Calculated properties

Task: estimate the r2SCAN result for an O atom (bonded to 1 In and 3 Zn; 2.87 Å from the defect) at an O vacancy holding one H (charge +1; as H on metal; the missing O was bonded to 3 In and 2 Zn; nearest metals Zn at 1.9 Å, In at 2.1 Å, In at 2.5 Å, In at 2.7 Å and Zn at 2.7 Å) in amorphous oxide of In and Zn in the atomic ratio 1:2 (remark: not checked against measurements; a learned potential made the glass; without the cell's charged background, about 0.2 eV higher per unit of positive charge; with the core hole its sign may differ).
Answer: initial-state chemical shift of the O 1s binding energy from its mean in the defect-free film 0.43 eV and initial-state O 1s core-level shift (CLS) from the same atom's binding energy in the pristine structure 0.20 eV

Q: What does r2SCAN give for an O atom (bonded to 1 In, 1 Ga and 1 Zn; 2.97 Å from the defect) at an O vacancy holding one H (charge -1; as H on metal; the missing O was bonded to 1 In, 1 Ga and 2 Zn; nearest metals Ga at 1.7 Å, Zn at 1.9 Å, In at 2.1 Å, Zn at 2.2 Å and Zn at 3.4 Å) in non-crystalline InGaZnO4 formed by cooling at 270 kelvin per picosecond (remark: not checked against measurements; a learned potential made the glass; metals trap two of the electrons, and in HSE06 such forms are almost never as stable as charge +1; without the cell's charged background, about 0.2 eV higher per unit of positive charge; with the core hole its sign may differ)?
A: The initial-state chemical shift of the O 1s binding energy from its mean in the defect-free film is -0.02 eV and the initial-state O 1s core-level shift (CLS) from the same atom's binding energy in the pristine structure is -0.25 eV.

Q: What does r2SCAN give for an O atom (bonded to 3 In and 1 Zn; 2.55 Å from the defect) at an O vacancy with one H 2.8 Å away (charge -1; as H on metal; the missing O was bonded to 4 In; the metals nearest to the vacant site are In at 1.7 Å, In at 2.0 Å, In at 2.2 Å, In at 2.4 Å and Ga at 3.4 Å) in amorphous phase of In-Ga-Zn-O with 3:2:1 cation stoichiometry (remark: not checked against measurements; a learned potential made the glass; it may ionize in a larger cell; metals trap two of the electrons, and in HSE06 such forms are almost never as stable as charge +1; without the cell's charged background, about 0.2 eV higher per unit of positive charge; with the core hole its sign may differ)?
A: The initial-state chemical shift of the O 1s binding energy from its mean in the defect-free film is -0.21 eV and the initial-state O 1s core-level shift (CLS) from the same atom's binding energy in the pristine structure is -0.01 eV.

Q: What does r2SCAN give for an O atom (bonded to 2 Ga and 1 Zn; 3.94 Å from the defect) at interstitial H (charge -1; as H on metal; nearest metals Ga at 1.6 Å, Ga at 3.3 Å, Ga at 3.4 Å, Ga at 3.5 Å and Ga at 3.5 Å) in amorphous oxide of Ga and Zn in the atomic ratio 2:1 (remark: not checked against measurements; a learned potential made the glass; usually not the lowest form at this charge; without the cell's charged background, about 0.2 eV higher per unit of positive charge; with the core hole its sign may differ)?
A: The initial-state chemical shift of the O 1s binding energy from its mean in the defect-free film is -0.21 eV and the initial-state O 1s core-level shift (CLS) from the same atom's binding energy in the pristine structure is 0.05 eV.

Task: estimate the r2SCAN result for an O atom (bonded to 3 In and 1 Ga; 3.83 Å from the defect) at an O vacancy (charge +2; the missing O was bonded to 3 In; nearest metals In at 2.3 Å, In at 2.6 Å, Ga at 2.9 Å, In at 3.3 Å and Ga at 3.4 Å) in amorphous In-Ga oxide (In:Ga = 2:1) (remark: not checked against measurements; a learned potential made the glass; without the cell's charged background, about 0.2 eV higher per unit of positive charge; with the core hole its sign may differ).
Answer: initial-state chemical shift of the O 1s binding energy from its mean in the defect-free film 0.08 eV and initial-state O 1s core-level shift (CLS) from the same atom's binding energy in the pristine structure 0.04 eV

Q: What does r2SCAN give for an O atom (bonded to 3 In and 1 Zn; to 4 In without the defect; 3.77 Å from the defect) at an O vacancy (charge +2; the missing O was bonded to 3 In and 1 Ga; nearest metals In at 2.4 Å, In at 2.4 Å, In at 2.5 Å, Ga at 2.6 Å and Ga at 2.6 Å) in amorphous phase of In-Ga-Zn-O with 2:3:1 cation stoichiometry (remark: not checked against measurements; a learned potential made the glass; includes a lasting rearrangement of the glass; without the cell's charged background, about 0.2 eV higher per unit of positive charge; with the core hole its sign may differ)?
A: The initial-state chemical shift of the O 1s binding energy from its mean in the defect-free film is -0.28 eV and the initial-state O 1s core-level shift (CLS) from the same atom's binding energy in the pristine structure is -0.49 eV.

Task: estimate the r2SCAN result for an O atom (of a hydroxyl; neighbours Ga at 1.86 Å (which has 4 O), In at 2.26 Å (5 O); H at 0.986 Å; 0.99 Å from the defect) at interstitial H (charge -1; as a hydroxyl; nearest metals Ga at 2.4 Å, In at 2.7 Å, Ga at 2.8 Å, Ga at 3.1 Å and Ga at 3.2 Å) in amorphous In-Ga oxide (In:Ga = 1:2) (remark: not checked against measurements; a learned potential made the glass; metals trap two of the electrons, and in HSE06 such forms are almost never as stable as charge +1; includes a lasting rearrangement of the glass; without the cell's charged background, about 0.2 eV higher per unit of positive charge; with the core hole its sign may differ).
Answer: initial-state chemical shift of the O 1s binding energy from its mean in the defect-free film 0.26 eV and initial-state O 1s core-level shift (CLS) from the same atom's binding energy in the pristine structure -0.14 eV

Task: estimate the r2SCAN result for an O atom (bonded to 1 In and 3 Zn; 3.35 Å from the defect) at interstitial H (charge -1; as H on metal; nearest metals Zn at 1.7 Å, Zn at 1.8 Å, Zn at 1.9 Å, Zn at 2.4 Å and Ga at 3.1 Å) in amorphous phase of In-Ga-Zn-O with 1:3:6 cation stoichiometry (remark: not checked against measurements; a learned potential made the glass; usually not the lowest form at this charge; includes a lasting rearrangement of the glass; without the cell's charged background, about 0.2 eV higher per unit of positive charge; with the core hole its sign may differ).
Answer: initial-state chemical shift of the O 1s binding energy from its mean in the defect-free film -0.16 eV and initial-state O 1s core-level shift (CLS) from the same atom's binding energy in the pristine structure 0.13 eV

Q: What does r2SCAN give for an O atom (bonded to 1 In, 1 Ga and 1 Zn; to 2 In, 1 Ga and 1 Zn without the defect; 3.30 Å from the defect) at interstitial H (charge -1; as a hydroxyl; nearest metals Zn at 2.3 Å, Zn at 2.4 Å, In at 2.4 Å, Zn at 2.5 Å and Ga at 3.3 Å) in amorphous phase of In-Ga-Zn-O with 2:1:2 cation stoichiometry (remark: not checked against measurements; a learned potential made the glass; it may ionize in a larger cell; metals trap two of the electrons, and in HSE06 such forms are almost never as stable as charge +1; without the cell's charged background, about 0.2 eV higher per unit of positive charge; with the core hole its sign may differ)?
A: The initial-state chemical shift of the O 1s binding energy from its mean in the defect-free film is 0.15 eV and the initial-state O 1s core-level shift (CLS) from the same atom's binding energy in the pristine structure is 0.31 eV.

Task: estimate the r2SCAN result for an O atom (bonded to 4 Zn; 2.69 Å from the defect) at an O vacancy holding one H (charge +1; as H on metal; the missing O was bonded to 1 Ga and 3 Zn; nearest metals Ga at 1.8 Å, Zn at 2.1 Å, Zn at 2.6 Å, Zn at 2.8 Å and Ga at 3.2 Å) in amorphous oxide of Ga and Zn in the atomic ratio 1:5 (remark: not checked against measurements; a learned potential made the glass; without the cell's charged background, about 0.2 eV higher per unit of positive charge; with the core hole its sign may differ).
Answer: initial-state chemical shift of the O 1s binding energy from its mean in the defect-free film 0.26 eV and initial-state O 1s core-level shift (CLS) from the same atom's binding energy in the pristine structure 0.30 eV

Q: What does r2SCAN give for an O atom (neighbours In at 2.14 Å (which has 5 O), In at 2.24 Å (6 O), In at 2.26 Å (5 O), In at 2.30 Å (6 O)) in amorphous phase of In-Ga-Zn-O with 2:1:3 cation stoichiometry (defect-free, quenched sample 4) (remark: not checked against measurements; a learned potential made the glass)?
A: The initial-state chemical shift of the O 1s binding energy from its mean in the defect-free film is 0.15 eV.

Task: estimate the r2SCAN result for an O atom (bonded to 1 In and 2 Ga; 2.90 Å from the defect) at an O vacancy (charge 0; the missing O was bonded to 1 In and 2 Ga; nearest metals Ga at 1.8 Å, In at 1.8 Å, Ga at 2.6 Å, Ga at 3.3 Å and Ga at 3.3 Å) in amorphous In-Ga-Zn oxide (In:Ga:Zn = 1:4:1) (remark: not checked against measurements; a learned potential made the glass; with the core hole its sign may differ).
Answer: initial-state chemical shift of the O 1s binding energy from its mean in the defect-free film 0.24 eV and initial-state O 1s core-level shift (CLS) from the same atom's binding energy in the pristine structure -0.07 eV

Task: estimate the r2SCAN result for an O atom (bonded to 3 Ga; 3.10 Å from the defect) at an O vacancy holding one H (charge +1; as H on metal; the missing O was bonded to 1 In and 2 Ga; nearest metals Ga at 1.7 Å, Ga at 1.8 Å, In at 2.6 Å, Ga at 3.3 Å and In at 3.7 Å) in amorphous oxide of In and Ga in the atomic ratio 1:5 (remark: not checked against measurements; a learned potential made the glass; without the cell's charged background, about 0.2 eV higher per unit of positive charge; with the core hole its sign may differ).
Answer: initial-state chemical shift of the O 1s binding energy from its mean in the defect-free film 0.08 eV and initial-state O 1s core-level shift (CLS) from the same atom's binding energy in the pristine structure 0.04 eV

Task: estimate the r2SCAN result for an O atom (of a hydroxyl; neighbours Ga at 1.90 Å (which has 5 O), Ga at 2.04 Å (6 O); H at 1.000 Å; 1.0 Å from the defect) at interstitial H (charge -1; as a hydroxyl; nearest metals Ga at 2.4 Å, Ga at 2.4 Å, Ga at 2.6 Å, Ga at 2.6 Å and Ga at 2.6 Å) in non-crystalline Ga2O3 (remark: not checked against measurements; a learned potential made the glass; metals trap two of the electrons; includes a lasting rearrangement of the glass; without the cell's charged background, about 0.2 eV higher per unit of positive charge; with the core hole its sign may differ).
Answer: initial-state chemical shift of the O 1s binding energy from its mean in the defect-free film -0.04 eV and initial-state O 1s core-level shift (CLS) from the same atom's binding energy in the pristine structure 0.66 eV

Task: estimate the r2SCAN result for an O atom (bonded to 1 In, 1 Ga and 1 Zn; to 2 In, 1 Ga and 1 Zn without the defect; 3.11 Å from the defect) at an O vacancy holding one H (charge -1; as H on metal; the missing O was bonded to 2 In, 1 Ga and 1 Zn; nearest metals Zn at 2.0 Å, In at 2.2 Å, In at 2.3 Å, Ga at 2.5 Å and Ga at 3.3 Å) in amorphous In-Ga-Zn oxide (In:Ga:Zn = 4:1:1) (remark: not checked against measurements; a learned potential made the glass; it may ionize in a larger cell; metals trap two of the electrons, and in HSE06 such forms are almost never as stable as charge +1; without the cell's charged background, about 0.2 eV higher per unit of positive charge; with the core hole its sign may differ).
Answer: initial-state chemical shift of the O 1s binding energy from its mean in the defect-free film 0.22 eV and initial-state O 1s core-level shift (CLS) from the same atom's binding energy in the pristine structure -0.33 eV

Q: What does r2SCAN give for an O atom (bonded to 4 In; 3.74 Å from the defect) at interstitial H (charge +1; as a hydroxyl; nearest metals In at 2.6 Å, In at 2.6 Å, In at 2.6 Å, In at 2.8 Å and In at 3.2 Å) in amorphous oxide of In and Ga in the atomic ratio 3:1 (remark: not checked against measurements; a learned potential made the glass; includes a lasting rearrangement of the glass; without the cell's charged background, about 0.2 eV higher per unit of positive charge; with the core hole its sign may differ)?
A: The initial-state chemical shift of the O 1s binding energy from its mean in the defect-free film is 0.58 eV and the initial-state O 1s core-level shift (CLS) from the same atom's binding energy in the pristine structure is 0.22 eV.

Q: What does r2SCAN give for an O atom (bonded to 2 In and 1 Ga; 2.87 Å from the defect) at interstitial H (charge -1; as H on metal; nearest metals In at 1.8 Å, In at 2.8 Å, Zn at 2.9 Å, Ga at 3.2 Å and In at 3.2 Å) in amorphous phase of In-Ga-Zn-O with 10:1:1 cation stoichiometry (remark: not checked against measurements; a learned potential made the glass; usually not the lowest form at this charge; includes a lasting rearrangement of the glass; without the cell's charged background, about 0.2 eV higher per unit of positive charge; with the core hole its sign may differ)?
A: The initial-state chemical shift of the O 1s binding energy from its mean in the defect-free film is -0.18 eV and the initial-state O 1s core-level shift (CLS) from the same atom's binding energy in the pristine structure is 0.15 eV.

Task: estimate the r2SCAN result for an O atom (bonded to 2 Ga; to 2 Ga and 1 Zn without the defect; 1.61 Å from the defect) at interstitial H (charge -1; as a hydroxyl; nearest metals Ga at 2.3 Å, Ga at 2.4 Å, Ga at 2.6 Å, Zn at 2.7 Å and Ga at 3.1 Å) in amorphous oxide of Ga and Zn in the atomic ratio 5:1 (remark: not checked against measurements; a learned potential made the glass; metals trap two of the electrons; without the cell's charged background, about 0.2 eV higher per unit of positive charge; with the core hole its sign may differ).
Answer: initial-state chemical shift of the O 1s binding energy from its mean in the defect-free film -0.49 eV and initial-state O 1s core-level shift (CLS) from the same atom's binding energy in the pristine structure -0.60 eV

Task: estimate the r2SCAN result for an O atom (bonded to 3 In; 3.91 Å from the defect) at interstitial H (charge +1; as a hydroxyl; nearest metals Ga at 2.3 Å, In at 2.5 Å, Ga at 2.8 Å, In at 2.9 Å and Zn at 3.0 Å) in amorphous phase of In-Ga-Zn-O with 5:1:3 cation stoichiometry (remark: not checked against measurements; a learned potential made the glass; includes a lasting rearrangement of the glass; without the cell's charged background, about 0.2 eV higher per unit of positive charge; with the core hole its sign may differ).
Answer: initial-state chemical shift of the O 1s binding energy from its mean in the defect-free film -0.23 eV and initial-state O 1s core-level shift (CLS) from the same atom's binding energy in the pristine structure 0.10 eV

Q: What does r2SCAN give for an O atom (bonded to 1 In and 3 Zn; 3.69 Å from the defect) at an O vacancy (charge +2; the missing O was bonded to 2 In, 1 Ga and 1 Zn; nearest metals In at 2.3 Å, In at 2.5 Å, Ga at 2.5 Å, Zn at 2.5 Å and In at 3.3 Å) in amorphous In-Ga-Zn oxide (In:Ga:Zn = 1:2:1) (remark: not checked against measurements; a learned potential made the glass; without the cell's charged background, about 0.2 eV higher per unit of positive charge; with the core hole its sign may differ)?
A: The initial-state chemical shift of the O 1s binding energy from its mean in the defect-free film is 0.69 eV and the initial-state O 1s core-level shift (CLS) from the same atom's binding energy in the pristine structure is 0.33 eV.

Task: estimate the r2SCAN result for an O atom (bonded to 4 Zn; 2.95 Å from the defect) at an O vacancy (charge 0; the missing O was bonded to 2 Ga and 2 Zn; nearest metals Ga at 1.2 Å, Ga at 1.6 Å, Zn at 2.4 Å, Zn at 2.4 Å and Zn at 3.4 Å) in amorphous oxide of Ga and Zn in the atomic ratio 1:1 (remark: not checked against measurements; a learned potential made the glass; with the core hole its sign may differ).
Answer: initial-state chemical shift of the O 1s binding energy from its mean in the defect-free film -0.21 eV and initial-state O 1s core-level shift (CLS) from the same atom's binding energy in the pristine structure 0.18 eV